Simulation summary

crystal & symmetry & case & method & remark & result & experiment \\
\hline
zinc-blende boron nitride & - & missing nitrogen atom (v$_{\mathrm{N}}$), total magnetic moment 1 μB for q = 0 and 0 μB for q = -1 & DD-r2SCAN & - & transition level ε(-1/0) measured from the VBM 5.22 eV; transition level ε(-1/0) measured down from the CBM 1.46 eV & - \\
zirconium orthosilicate & I4$_{1}$/amd & substitutional phosphorus on the oxygen site (P$_{\mathrm{O}}$) & DD-RSH-CAM & an unsure finite-size correction; this method missed its lab check & transition level ε(+5/+7) measured from the VBM 2.99 eV; transition level ε(+5/+7) measured down from the CBM 5.01 eV & - \\
4H-silicon carbide & P6$_{3}$mc & substitutional aluminum on the silicon site complexed with substitutional oxygen on the carbon site (Al$_{\mathrm{Si}}$–O$_{\mathrm{C}}$), ground-state configuration in each charge state & DD-r2SCAN & not checked against measurements & transition level ε(-1/0) measured from the VBM 3.11 eV; pressure coefficient of the (0/-1) transition level relative to the valence band maximum 8 meV/GPa; pressure coefficient of the energy separation from the (0/-1) level up to the CBM -5 meV/GPa & - \\
zinc-blende ZnS & F$\bar{4}$3m & substitutional iron on the zinc site (Fe$_{\mathrm{Zn}}$) & r2SCAN with HSE06 band edges & less sure for a partly filled d or f shell; the host's gap may be too narrow; this method missed its lab check & transition level ε(0/+1) measured from the VBM 1.08 eV; transition level ε(0/+1) measured down from the CBM 2.30 eV; transition level ε(-1/0) measured from the VBM 2.87 eV; transition level ε(-1/0) measured down from the CBM 0.50 eV & ZnS (phase not stated): defect level above the valence band = 1.75 eV (for Fe, single donor (0/+)) \\
ferroelectric lithium tantalate & - & substitutional gold on the lithium site (Au$_{\mathrm{Li}}$) & r2SCAN with HSE06 band edges & spin-orbit coupling matters here, and is left out; less sure for a partly filled d or f shell; a charge may not be stable; the host's gap is unsure & transition level ε(+2/+3) measured from the VBM 2.01 eV; transition level ε(+2/+3) measured down from the CBM 3.43 eV & - \\
bixbyite scandia & - & substitutional magnesium on the scandium site complexed with a missing oxygen atom (Mg$_{\mathrm{Sc}}$–v$_{\mathrm{O}}$), ground-state configuration in each charge state & DD-r2SCAN & not checked against measurements & transition level ε(-1/0) measured from the VBM 5.28 eV; pressure coefficient of the (0/-1) transition level relative to the valence band maximum 5 meV/GPa; pressure coefficient of the energy separation from the (0/-1) level up to the CBM 3 meV/GPa & - \\
wurtzite gallium(III) nitride & - & substitutional aluminum on the gallium site complexed with substitutional iron on the gallium site (Al$_{\mathrm{Ga}}$–Fe$_{\mathrm{Ga}}$), total magnetic moment 5 μB for q = 0 and 4 μB for q = -1 & DD-r2SCAN & - & transition level ε(-1/0) measured from the VBM 3.04 eV; transition level ε(-1/0) measured down from the CBM 0.65 eV & - \\
tetragonal BaTiO3 & P4mm & interstitial Pd & r2SCAN with HSE06 band edges & the perfect host is probably unstable at 0 K; a lower state may be missing; less sure for a partly filled d or f shell; a charge may not be stable; the host's gap is unsure & transition level ε(+2/+3) measured from the VBM 0.42 eV; transition level ε(+2/+3) measured down from the CBM 2.89 eV & - \\
alpha-quartz silicon dioxide & P3$_{2}$21 & substitutional gallium on the silicon site complexed with substitutional magnesium on the silicon site (Ga$_{\mathrm{Si}}$–Mg$_{\mathrm{Si}}$), ground-state configuration in each charge state & HSE06 & not checked against measurements & transition level ε(-1/0) measured from the VBM 2.44 eV & - \\
diamond-cubic germanium & Fd$\bar{3}$m & aluminum substitutional complexed with a sulfur substitutional (Al$_{\mathrm{Ge}}$–S$_{\mathrm{Ge}}$), ground-state configuration in each charge state & r2SCAN & one charge would lose its carrier to a band & transition level ε(-1/0) measured from the VBM 0.51 eV; pressure coefficient of the (0/-1) transition level relative to the valence band maximum -8 meV/GPa; pressure coefficient of the energy separation from the (0/-1) level up to the CBM 55 meV/GPa & - \\
GaAlSb2 & P-4m2 & Mo on Ga's site, an ordered alloy & r2SCAN+rVV10 with HSE06 band edges & spin-orbit coupling matters here, and is left out; less sure for a partly filled d or f shell; a charge may not be stable & transition level ε(-1/0) measured from the VBM 1.08 eV; transition level ε(-1/0) measured down from the CBM 0.01 eV & - \\
YAG (Y3Al5O12) & Ia-3d & Se on O's site & HSE06 & the host's gap may be too narrow & transition level ε(+2/+4) measured from the VBM 1.97 eV; transition level ε(+2/+4) measured down from the CBM 4.31 eV; transition level ε(0/+2) measured from the VBM 2.17 eV; transition level ε(0/+2) measured down from the CBM 4.11 eV & - \\
luzonite Ga$_{3}$AlAs$_{4}$ & - & substitutional lead on the aluminum site (Pb$_{\mathrm{Al}}$), atomically ordered alloy & DD-RSH-CAM & spin-orbit coupling matters here, and is left out; a charge may not be stable; this method missed its lab check & transition level ε(0/+1) measured from the VBM 1.52 eV; transition level ε(0/+1) measured down from the CBM 0.37 eV; transition level ε(-1/0) measured from the VBM 1.75 eV; transition level ε(-1/0) measured down from the CBM 0.14 eV & - \\
wurtzite ZnO & P63mc & Ag on Zn's site next to a vacancy of Zn, net spin 1 μB at charge -2 and 0 μB at charge -3 & DD-r2SCAN & the pair isn't bound at some charges & transition level ε(-3/-2) measured from the VBM 2.73 eV; transition level ε(-3/-2) measured down from the CBM 0.62 eV & - \\
diamond cubic silicon & Fd$\bar{3}$m & gold substitutional complexed with an interstitial chromium atom (Au$_{\mathrm{Si}}$–Cr$_{\mathrm{i}}$), ground-state configuration in each charge state & DD-r2SCAN & the spin is unsure & transition level ε(0/+1) measured from the VBM 0.26 eV; pressure coefficient of the (+1/0) transition level relative to the valence band maximum -5 meV/GPa; pressure coefficient of the energy separation from the (+1/0) level up to the CBM -12 meV/GPa & - \\
GaAl$_{7}$N$_{8}$ & Cm & substitutional palladium on the gallium site (Pd$_{\mathrm{Ga}}$), atomically ordered alloy & G0W0@r2SCAN + r2SCAN relaxation energies & less sure for a partly filled d or f shell; an unsure finite-size correction; the host's gap may be too narrow; not converged with the cell's size; not checked against measurements & transition level ε(-3/-2) measured from the VBM 4.75 eV & - \\
zinc-blende gallium(III) phosphide & - & interstitial arsenic atom (As$_{\mathrm{i}}$) & DD-RSH-CAM & a lower state may be missing; the guest may have taken a host atom's site; this method missed its lab check & transition level ε(0/+1) measured from the VBM 0.79 eV; transition level ε(0/+1) measured down from the CBM 1.53 eV & - \\
Zn$_{4}$SeS$_{3}$ & P$\bar{4}$3m & substitutional copper on the zinc site (Cu$_{\mathrm{Zn}}$), atomically ordered alloy & r2SCAN with HSE06 band edges & less sure for a partly filled d or f shell; the host's gap may be too narrow; this method missed its lab check & transition level ε(-1/0) measured from the VBM 1.04 eV; transition level ε(-1/0) measured down from the CBM 2.00 eV & - \\
wurtzite AlN & P63mc & Os on Al's site, net spin 0 μB at charge +1 and 1 μB at charge 0 & DD-r2SCAN & - & transition level ε(0/+1) measured from the VBM 3.62 eV; transition level ε(0/+1) measured down from the CBM 3.03 eV & - \\
MgZn3Se4 & P-43m & P on Zn's site, an ordered alloy & G0W0@r2SCAN + r2SCAN relaxation energies & a charge may not be stable; the host's gap may be too narrow; not converged with the cell's size; not checked against measurements & transition level ε(+1/+2) measured from the VBM 0.66 eV & - \\
A-lanthana & - & substitutional bismuth on the lanthanum site (Bi$_{\mathrm{La}}$) & HSE06 & spin-orbit coupling matters here, and is left out; r2SCAN misplaces the host's 4f levels; the host's gap may be too narrow & transition level ε(-2/0) measured from the VBM 3.93 eV; transition level ε(-2/0) measured down from the CBM 1.30 eV; transition level ε(-4/-2) measured from the VBM 4.08 eV; transition level ε(-4/-2) measured down from the CBM 1.15 eV & - \\
Dy2O3 & Ia-3 & Na on Dy's site, on the 8a site with 6 O neighbours at a mean 2.28 Å & r2SCAN with HSE06 band edges + a polaron self-interaction correction & the host's gap may be too narrow; the carriers probably lie mostly on the host's atoms; 4f levels left out & transition level ε(-2/-1) measured from the VBM 1.47 eV; transition level ε(-2/-1) measured down from the CBM 3.98 eV & - \\
vacancy of Pt beside an adatom of H in free-standing monolayer 1T-PtSe2 & - & - & HSE06 & depends on the cell's size; the same atoms are lower as another defect; such values missed their lab check & transition level ε(-1/0) measured from the VBM 1.41 eV; transition level ε(-1/0) measured down from the CBM 0.57 eV; ε(0/-1) − E$_{vac}$ -4.72 eV & - \\
HfZrO4 & Cmmm & Ba on Hf's site & HSE06 & the carriers may be the host's own; a charge may not be stable; the host's gap may be too narrow & transition level ε(+1/+2) measured from the VBM 0.62 eV; transition level ε(+1/+2) measured down from the CBM 4.74 eV & - \\
rock-salt lead(II) selenide & - & substitutional antimony on the lead site (Sb$_{\mathrm{Pb}}$) & DD-RSH-CAM + a hydrogenic model with r2SCAN's band mass & spin-orbit coupling matters here, and is left out; this method missed its lab check & transition level ε(0/+1) measured from the VBM 0.54 eV; transition level ε(0/+1) measured down from the CBM 0.00 eV & - \\
cubic gallium(III) arsenide & - & substitutional tin on the gallium site complexed with a missing gallium atom (Sn$_{\mathrm{Ga}}$–v$_{\mathrm{Ga}}$), total magnetic moment 2 μB for q = 0 and 1 μB for q = -1 & r2SCAN & depends on the cell's size; this method missed its lab check & transition level ε(-1/0) measured from the VBM 0.19 eV; transition level ε(-1/0) measured down from the CBM 0.77 eV & - \\
Mg$_{3}$CdTe$_{4}$ & P$\bar{4}$3m & substitutional boron on the cadmium site (B$_{\mathrm{Cd}}$), atomically ordered alloy & HSE06 & spin-orbit coupling matters here, and is left out; the host's gap may be too narrow; this method missed its lab check & transition level ε(-1/+1) measured from the VBM 2.32 eV; transition level ε(-1/+1) measured down from the CBM 0.43 eV & - \\
beta-silicon nitride & - & substitutional aluminum on the silicon site complexed with substitutional carbon on the silicon site (Al$_{\mathrm{Si}}$–C$_{\mathrm{Si}}$), N↑ − N↓ equivalent to 1 μB at q = 0 and 0 μB at q = -1, higher-lying local minimum at q = 0 & DD-r2SCAN & - & transition level ε(-1/0) measured from the VBM 1.45 eV; transition level ε(-1/0) measured down from the CBM 5.50 eV & - \\
GaAl3P4 & P-43m & Co on Al's site, an ordered alloy & r2SCAN with HSE06 band edges & less sure for a partly filled d or f shell; this method missed its lab check & transition level ε(0/+1) measured from the VBM 0.43 eV; transition level ε(0/+1) measured down from the CBM 1.87 eV; transition level ε(-1/0) measured from the VBM 0.72 eV; transition level ε(-1/0) measured down from the CBM 1.58 eV & - \\
MgZnO$_{2}$ & Pmc2$_{1}$ & substitutional tin on the zinc site (Sn$_{\mathrm{Zn}}$), atomically ordered alloy & G0W0@r2SCAN + r2SCAN relaxation energies & the host's gap may be too narrow; not converged with the cell's size; not checked against measurements & transition level ε(0/+1) measured from the VBM 3.78 eV & - \\
orthorhombic Sb2Se3 & Pnma & interstitial B & HSE06 & a lower state may be missing; this method missed its lab check & transition level ε(+1/+3) measured from the VBM 0.52 eV; transition level ε(+1/+3) measured down from the CBM 0.92 eV; transition level ε(-1/+1) measured from the VBM 1.29 eV; transition level ε(-1/+1) measured down from the CBM 0.16 eV & - \\
α-aluminum oxide & R$\bar{3}$c & interstitial tungsten atom (W$_{\mathrm{i}}$), total magnetic moment 0 μB for q = +4 and 1 μB for q = +3 & HSE06 & the same atoms are lower as another defect; one charge is never the lowest (negative U); the spin is unsure; it has rearranged away from the named sites & transition level ε(+3/+4) measured from the VBM 3.13 eV; transition level ε(+3/+4) measured down from the CBM 4.99 eV & - \\